compound & symmetry & system & functional & remark & result \\
\hline
As2Se3 (arsenic selenide) & C2/m & interstitial H (H_i) & DD-RSH-CAM & a lower state may be missing; this method missed its lab check & transition level ε(+1/-1) measured from the VBM 0.66 eV; transition level ε(+1/-1) measured down from the CBM 0.28 eV \\
AlSb & F-43m & interstitial Mg & r2SCAN+rVV10 with HSE06 band edges & a lower state may be missing; the guest may have taken a host atom's site; spin-orbit coupling matters here, and is left out & transition level ε(+2/0) measured from the VBM 0.97 eV; transition level ε(+2/0) measured down from the CBM 0.78 eV \\
ordered Hf0.5Zr0.5O2 & P-1 & Pb incorporated on the Hf sublattice (Pb_Hf), an ordered alloy & HSE06 & spin-orbit coupling matters here, and is left out; the host's gap may be too narrow & transition level ε(0/-2) measured from the VBM 3.12 eV; transition level ε(0/-2) measured down from the CBM 2.33 eV \\
4H-SiC & P63mc & Na on Si's site, on the 2a site with 4 C neighbours at a mean 1.88 Å & HSE06 & the host's gap may be too narrow & transition level ε(-2/-3) measured from the VBM 2.17 eV; transition level ε(-2/-3) measured down from the CBM 0.97 eV \\
single interstitial Cu atom in a-TiSi2O6 & - & mean over cells' lowest sites & PBEsol on r2SCAN geometries & not checked against measurements; a learned potential made the glass & transition level ε(+2/+1) measured from the VBM 0.33 eV \\
MgO (magnesia) & - & vacancy–Li complex (V_O–Li_Mg), in its lowest form at each charge & r2SCAN & not checked against measurements & transition level ε(0/-1) measured from the VBM 3.77 eV; dε(0/-1)/dP, referenced to the VBM 9 meV/GPa; linear pressure coefficient of E_CBM − ε(0/-1) 52 meV/GPa \\
Si (silicon) & - & O–vacancy complex (O_i–V_Si), net spin 0 μB at charge 0 and 1 μB at charge -1 & HSE06 & - & transition level ε(0/-1) measured from the VBM 0.88 eV; transition level ε(0/-1) measured down from the CBM 0.26 eV \\
freestanding monolayer 2H-MoSe2 with CN at the Se site & - & - & HSE06 & such values missed their lab check & transition level ε(+1/0) measured from the VBM 0.90 eV; transition level ε(+1/0) measured down from the CBM 1.07 eV; ε(+1/0) − E_vac -4.82 eV; transition level ε(0/-1) measured from the VBM 1.64 eV; transition level ε(0/-1) measured down from the CBM 0.33 eV; ε(0/-1) − E_vac -4.08 eV \\
cubic yttria & - & interstitial Zn (Zn_i) & HSE06 & a lower state may be missing; the guest may have taken a host atom's site; a charge may not be stable; the host's gap may be too narrow; this method missed its lab check & transition level ε(-1/-2) measured from the VBM 4.99 eV; transition level ε(-1/-2) measured down from the CBM 0.66 eV \\
rutile SnO2 & P42/mnm & Si on Sn's site, in its lowest form at each charge & DD-r2SCAN & not checked against measurements & transition level ε(+1/0) measured from the VBM 1.09 eV; dε(+1/0)/dP, referenced to the VBM -15 meV/GPa; linear pressure coefficient of E_CBM − ε(+1/0) 69 meV/GPa \\
beta-Si3N4 & P63/m & Cd on Si's site, in its lowest form at each charge & HSE06 & not checked against measurements & transition level ε(-1/-2) measured from the VBM 1.45 eV; dε(-1/-2)/dP, referenced to the VBM 3 meV/GPa; linear pressure coefficient of E_CBM − ε(-1/-2) 11 meV/GPa \\
ordered Sc0.125Al0.875N & Cm & Cr incorporated on the Al sublattice (Cr_Al), an ordered alloy, on the 2a site with 4 N neighbours at a mean 1.91 Å & r2SCAN with HSE06 band edges & less sure for a partly filled d or f shell; an unsure finite-size correction; the carriers may be the host's own; a charge may not be stable; the host's gap may be too narrow; this method missed its lab check & transition level ε(+3/+2) measured from the VBM 0.30 eV; transition level ε(+3/+2) measured down from the CBM 5.04 eV \\
alpha-beryllia & - & Zn incorporated on the Be sublattice (Zn_Be) & r2SCAN with HSE06 band edges + a polaron self-interaction correction & not converged with the cell's size; the host's gap may be too narrow & transition level ε(+1/0) measured from the VBM 0.91 eV; transition level ε(+1/0) measured down from the CBM 8.66 eV \\
AlN (aluminum nitride) & - & C incorporated on the N sublattice (C_N), net spin 2 μB at charge +1 and 1 μB at charge 0 & r2SCAN & this method missed its lab check & transition level ε(+1/0) measured from the VBM 0.24 eV; transition level ε(+1/0) measured down from the CBM 4.66 eV \\
GaN (gallium(III) nitride) & - & W incorporated on the Ga sublattice (W_Ga) & HSE06 & spin-orbit coupling matters here, and is left out; less sure for a partly filled d or f shell; the host's gap may be too narrow & transition level ε(+3/+2) measured from the VBM 1.47 eV; transition level ε(+3/+2) measured down from the CBM 1.75 eV; transition level ε(+2/+1) measured from the VBM 1.92 eV; transition level ε(+2/+1) measured down from the CBM 1.29 eV \\
α-aluminum oxide & - & Cr incorporated on the Al sublattice (Cr_Al) & DD-RSH-CAM & less sure for a partly filled d or f shell; the carriers may be the host's own; a charge may not be stable; the host's gap may be too wide; this method missed its lab check & transition level ε(+2/+1) measured from the VBM 0.94 eV; transition level ε(+2/+1) measured down from the CBM 9.04 eV \\